With r2SCAN+rVV10, we obtain for smithite (AgAsS₂) (C2/c) an enthalpy of formation of -0.2 eV atom⁻¹.

Calculations on MgHf3C2N2 (R-3m) with r2SCAN yield a magnetization M of 0.0 Bohr magnetons per atom.

Calculations on Zn₆Ga₂Sb₄Te₅ (P2₁) with r2SCAN+rVV10 yield an enthalpy of formation of -0.3 eV atom⁻¹.

With r2SCAN+rVV10, we obtain for the (011) face of Ba₁₆CuZn₃Ga₄N₁₆ (P1̄) a surface formation energy of 0.7 J/m^2.

Calculations on the (011) face of LiPtRhO₄ (Imma) with r2SCAN (remark: may be polar) yield a surface formation energy of 1.6 J/m^2.

Calculations on Tl8CaO5 (R-3m) with HSE06 with spin-orbit coupling yield a calculated bandgap of 1.0 eV.

Calculations on Be₂B₂O₅ (Cm) with r2SCAN yield an electronic part of the relative permittivity at the r²SCAN level of 2.86.

With r2SCAN+rVV10, we obtain for InGe₂S (P3̄m1) a bulk elastic modulus of 44 GPa.